Simulation summary

At the RPBE on rescaled r2SCAN geometries level, a freestanding 0.68-nm-thick (110)-oriented thin film of Ir [No. 225] (5-atomic-layer slab, ordered Cl adsorption on the top side at a coverage of 9.5 × 10¹⁴ atoms/cm², conduction along [001] at 300 K) (remark: not checked against measurements; functionals differ widely on its moments; the adsorbed atoms are so close that they probably repel and overlap) shows a ballistic conductance per width (Fermi level shifted by -0.2 eV) of 9.84 G₀/nm, a ballistic conductance per width (Fermi level shifted by -0.1 eV) of 10.6 G₀/nm, a ballistic conductance per width (Fermi level shifted by +0.1 eV) of 9.46 G₀/nm and a ballistic conductance per width (Fermi level shifted by +0.2 eV) of 9.33 G₀/nm.
At the RPBE on rescaled r2SCAN geometries level, a freestanding 3.1-nm-thick (111)-oriented thin film of Cu [No. 225] (15-atomic-layer slab, ordered F adsorption on the top side at a coverage of 9 × 10¹⁴ atoms/cm², conduction along [101̄] at 300 K) (remark: not checked against measurements) shows a ballistic conductance per width (Fermi level shifted by -0.2 eV) of 34.8 G₀/nm, a ballistic conductance per width (Fermi level shifted by -0.1 eV) of 35.8 G₀/nm, a ballistic conductance per width (Fermi level shifted by +0.1 eV) of 35.5 G₀/nm and a ballistic conductance per width (Fermi level shifted by +0.2 eV) of 36.5 G₀/nm.
According to PBEsol + non-self-consistent spin-orbit coupling on rescaled r2SCAN geometries, a freestanding 0.66-nm-thick (111)-oriented thin film of Rh [No. 225] (3 ML, T = 300 K, I ∥ [101̄]) (remark: not checked against measurements) has a ballistic conductance per width of 17.5 G₀/nm, a ballistic conductance per cross-sectional area of 2.07 ×10¹⁵ S/m², a ratio to the bulk's ballistic conductance per area of 0.906 and a ratio to the bulk's conductivity (at the same constant relaxation time) of 0.674.
At the PBEsol on rescaled r2SCAN geometries level, a freestanding 0.84-nm-thick (101̄0)-oriented thin film of MoP [No. 187] (thickness: 6 atomic layers, non-equivalent faces, top termination: P, top-side adsorbate: F (ordered, 9.7 atoms/nm²), T = 300 K, J ∥ [0001]) (remark: not checked against measurements) shows a ballistic conductance per width of 8.40 G₀/nm, a ballistic conductance per cross-sectional area of 0.779 ×10¹⁵ S/m², a ratio to the bulk's ballistic conductance per area of 1.03, a ratio to the bulk's conductivity (at the same constant relaxation time) of 0.567 and a ratio to the clean film's ballistic conductance (along the same crystal direction) of 0.968.